Simulation summary

Formula	Symmetry	Theory	Result
RbMgAlF6	Imma	r2SCAN meta-GGA	hole mass (along b) 4.0 m_e; hole mass (along c) 17 m_e; hole mass (along a) 30 m_e
La2ReO5	I4/m	r2SCAN meta-GGA	hole mass (in the ab plane) 15 m_e; hole mass (along c) 1.6 m_e
CoSb2O6	P321	r2SCAN+U	hole mass (in the ab plane) 13 m_e; hole mass (along c) 12 m_e
KSnBr2F	P2_1/m	r2SCAN+rVV10	hole mass (along b) 0.58 m_e; hole mass (at 8° from [10−1]) 1.6 m_e; hole mass (at 2° from [101]) 5.6 m_e
Ni3TiSb2(PO4)6	R3	r2SCAN+U	hole mass (in the ab plane) 11 m_e; hole mass (along c) 44 m_e
LuMnF6	I4/mmm	r2SCAN+U	hole mass (in the ab plane) 5.1 m_e; hole mass (along c) 0.59 m_e
FrAgThS3	Cmcm	r2SCAN+rVV10	hole mass (along a) 1.1 m_e; hole mass (along c) 1.2 m_e; hole mass (along b) 2.1 m_e
C13H14CuN4O2S	P-1	r2SCAN+rVV10	hole mass (at 19° from c) 1.6 m_e; hole mass (at 22° from b) 4.5 m_e
CsCuZrSe3	Cmcm	r2SCAN+rVV10	hole mass (along a) 0.22 m_e; hole mass (along c) 0.61 m_e; hole mass (along b) 9.1 m_e
Li4Mn3Fe3Sb2O16	P1	r2SCAN+U	hole mass (at 26° from the normal to the bc plane) 2.2 m_e; hole mass (at 19° from b) 3.8 m_e; hole mass (at 5° from [1−1−1]) 9.8 m_e
Tl4Pu3TiS8	R-3m	r2SCAN+rVV10	hole mass (in the ab plane) 7.3 m_e; hole mass (along c) 16 m_e
Rb2Cu2US4	C2/m	r2SCAN meta-GGA	hole mass (along b) 0.68 m_e
RbAg2AuS2	C2/m	r2SCAN+rVV10	hole mass (along b) 0.40 m_e; hole mass (at 8° from [101]) 0.45 m_e; hole mass (at 28° from [10−1]) 1.5 m_e
Ba3NbF10	Cmcm	r2SCAN meta-GGA	hole mass (along c) 27 m_e
Rb3GaS3	C2/m	r2SCAN+rVV10	hole mass (at 8° from [101]) 3.8 m_e; hole mass (along b) 8.7 m_e; hole mass (at 16° from [10−1]) 15 m_e
Ba2BeP2	Ibam	r2SCAN+rVV10	hole mass (along c) 0.20 m_e; hole mass (along a) 1.6 m_e